First-principles data

melt-quenched amorphous H25N35Si40 (2.355 g/cm3) | r2SCAN+rVV10 (remark: a learned potential made the glass) | specific heat capacity in the harmonic approximation at 100 K 0.212 J/g·K | specific heat capacity in the harmonic approximation at 150 K 0.378 J/g·K | specific heat capacity in the harmonic approximation at 200 K 0.534 J/g·K | specific heat capacity in the harmonic approximation at 250 K 0.673 J/g·K | specific heat capacity in the harmonic approximation at 300 K 0.793 J/g·K | specific heat capacity in the harmonic approximation at 400 K 0.975 J/g·K